compound	space group	system	theory	lowest Γ-point phonon frequency excluding acoustic modes (imaginary reported as negative) [cm-1]
MoSiC2	P63mc	+2% biaxial strain in the (0001) plane, other dimensions held	MACE-MPA-0 (machine-learned potential)	87.72